1. γ-indium(II) selenide in R3m, rhombohedral, sheared by +1.12% between the [1-100] and [11-20] axes: vdW-DF2 lowest zone-centre optic mode frequency (negative when imaginary) 35.96 cm⁻¹
2. Zr2RuCo3 in R-3m, rhombohedral: MACE-MPA-0 (machine-learned potential) lowest zone-centre optic mode frequency (negative when imaginary) 80.07 cm⁻¹